crystal & symmetry & method & remark & ΔH$_f$ [eV atom⁻¹] \\
\hline
Cs$_2$TeI$_3$Cl$_3$ & Fmm2 & PET-MAD-S 1.6 (machine-learned potential) & - & -1.31 \\
Be2Zn3Se5 & R3m & r2SCAN meta-GGA & - & -0.84 \\
Zr$_3$Pb & P6$_3$/mmc & r2SCAN meta-GGA & - & -0.23 \\
MgHfN$_2$ & R$\bar{3}$m & MS1 & - & -1.51 \\
YPt$_4$In & F$\bar{4}$3m & HSE06 hybrid DFT & - & -0.95 \\
FePb$_2$ & Fmmm & DFT-LDA & doubtful: it includes the strain energy of another functional's geometry & 0.29 \\
Hf2PSe2 & R-3m & r²SCAN+D3(BJ) & - & -1.51 \\
VMnGa & I4mm & r2SCAN meta-GGA & - & -0.11 \\
VPtGa & P$\bar{6}$2m & MACE-MPA-0 (machine-learned potential) & - & -0.43 \\
ScPtSn & P6$_3$mc & DFT (PBEsol) & - & -0.99 \\
ordered MgZnSn$_{0.5}$Si$_{0.5}$O$_4$ & C2/m & DFT-LDA & doubtful: it includes the strain energy of another functional's geometry & -2.48 \\
CaZn$_2$O$_3$ & Immm & r2SCAN meta-GGA & - & -2.08 \\